DFT (PBE) gives substitutional S on the Te site (S_{Te}) (5-fold site) in a sheet of lanthanum tritelluride (1 in every 24 substituted) a work function of 5.02 eV.

DFT (PBE) predicts that Sc₂InAl₃N₆ (scandium indium aluminum nitride) (P3m1, no. 156) has a bulk modulus of 156 GPa.

MEAM (force field) predicts that the (001) surface of Fe (Fd-3m) (7.7 Å film) has a surface energy of 2.36 J/m². Measurements on Fe (δ, Im-3m) find a mean surface energy of 1.91 J/m² (at melting point, in argon, zero creep).

PBEsol+U predicts that a neutral Li interstitial in VS2O8 (R3) (33-atom cell) has a net spin moment of the cell of 4.001 μB and a largest spin moment on one atom of 1.683 μB.

r2SCAN meta-GGA gives ordered W₀.₅Mo₀.₅Si₂ (C2/m, no. 12) (remark: doubtful: it includes the strain energy of another functional's geometry) an energy of formation of -0.39 eV per atom.

DFT (PBE) gives ScTi₃N₄ (scandium titanium nitride) (Pm3̄m, no. 221) an energy of formation of -1.75 eV per atom.

DFT (PBE) gives substitutional Sb on the Sn site (Sb_{Sn}) in ordered Sn₀.₁₂₅Ge₀.₇₅Si₀.₁₂₅ (P3m1, no. 156) (1 in every 4 substituted) (remark: doubtful: it includes the strain energy of another functional's geometry) a substitution energy of 0.33 eV.

PBE+D3(BJ) predicts that a two-dimensional (2D) nanosheet of WMoS₂Te₂ (Cm, no. 8) (thickness 1 layer) has a cleavage energy of 0.67 J/m².

r2SCAN meta-GGA predicts that substitutional In on the Zn site (In_{Zn}) in ZnGaAlO₄ (zinc gallium aluminum oxide) (Imma, no. 74) (1 in every 4 substituted) has a lattice constant a of 5.821 Å, a lattice constant b of 5.921 Å, a lattice constant c of 8.331 Å, a mean distance from the doped site to its 4 nearest neighbours of 2.086 Å and a change in volume per atom of 3.937 %.

DFT (PBE) gives nickel trialuminide (C2/m, no. 12) a lattice constant a of 4.947 Å, a lattice constant b of 2.865 Å, a lattice constant c of 8.386 Å, a density of 3.980 g/cm³, a mean distance to the nearest neighbour of 2.554 Å and a mean distance from Al to its 3 nearest neighbours of 2.583 Å. In the lab, NiAl3 (Pnma) shows a density of 3.957 g/cm³ (X-ray).

PW91 gives the (0001) surface of hcp Cu (P63/mmc) (10.5 Å film) (remark: doubtful) a density of states within about 0.2 eV of the Fermi level of 0.299 states/eV per atom.

DFT (PBE) gives a two-dimensional (2D) nanosheet of arsenic trisulfide a lattice constant b of 11.36 Å, a mean distance to the nearest neighbour of 2.288 Å, a height between the outermost atoms of 2.603 Å and a mean distance from S to its 2 nearest neighbours of 2.297 Å.

PBE0 predicts that a neutral Ni vacancy (V_{Ni}) in MgNiO₂ (magnesium nickel oxide) (R3̄m, no. 166) (28 atoms per supercell) has a theoretical widest gap near the Fermi level of 3.958 eV, a net spin moment of the cell of 10 μB and a largest spin moment on one atom of 1.592 μB.

DFT (PBEsol) gives a neutral Li interstitial (Liᵢ) in ordered Ge₀.₇Si₀.₃ (Cm, no. 8) (30-atom host supercell, Ge-rich regime) a defect formation energy of 0.23 eV.

AM05 predicts that the (112̄0) face of PtTe (platinum telluride) (R3̄m, no. 166) (slab thickness = 7.9 Å) (remark: doubtful: it includes the strain energy of another functional's geometry) has a surface energy of 0.81 J/m².

AM05 predicts that substitutional Al on the Ge site (Al_{Ge}) in full-Heusler LiPd₂Ge (dopant: Al, 25%) has a density of states within about 0.4 eV of the Fermi level of 0.442 states/eV per atom.

vdW-DF-cx predicts that Hf₂TiSe₆ (hafnium titanium selenide) (C2/m, no. 12) has a density of states within about 0.4 eV of the Fermi level of 0.209 states/eV per atom.

DFT (PBEsol) predicts that Cs₂GeCS (P6̄m2, no. 187) has a lattice constant a of 3.566 Å, a lattice constant c of 11.94 Å, a density of 4.833 g/cm³, a mean distance to the nearest neighbour of 2.680 Å and a shortest distance between two atoms of 2.059 Å.

DFT (PBE) gives the (110) face of B2 CoTi (Pm3̄m, no. 221) (slab thickness = 4.2 Å) a net moment of 0.00 μB per atom.

DFT (PBEsol) predicts that Ba₂CuScO₄ (barium copper scandium oxide) (P4/mmm, no. 123) has a lattice constant a of 4.110 Å and a lattice constant c of 7.940 Å.

DFT (PBEsol) gives the (101̄0) face of hexagonal zinc sulfide (slab thickness = 9.8 Å) an ionization potential of 5.96 eV. Experimentally, ZnS (phase not stated) has an ionisation energy of 7.5 eV (photothreshold).

r²SCAN+D4 predicts that substitutional Bi on the Se site (Bi_{Se}) (site 4 of 6) in Cd₃HgZnSe₅ (cadmium mercury zinc selenide) (P1, no. 1) (1 in every 20 substituted) (remark: doubtful) has a net spin moment of the cell of 0.333 μB and a largest spin moment on one atom of 0.051 μB.

DFT (PBEsol) gives 1T-nickel ditelluride a lattice constant a of 3.828 Å, a lattice constant c of 5.148 Å, a density of 7.979 g/cm³, a mean distance to the nearest neighbour of 2.564 Å and a shortest distance between two atoms of 2.564 Å. Experimentally, it has a = 3.86, c = 5.28 Å (C6) and a density of 7.72 g/cm³ (melonite).

DFT (PBEsol) gives Zn substituting for Be in Be4NiSi (F-43m) (1 in 16) (remark: doubtful) a substitution energy of 1.00 eV.